{"compound": "Ca2MgPAs", "space_group": "Cmc21", "system": "+2.4% biaxial strain in the (010) plane", "method": "DFT-LDA", "calculated direct band gap [eV]": 1.307}
{"compound": "InCuHfSe3", "space_group": "Cmcm", "method": "HSE06 hybrid DFT", "calculated direct band gap [eV]": 0.714, "mh* (harmonic average over directions) [m_e]": 0.229}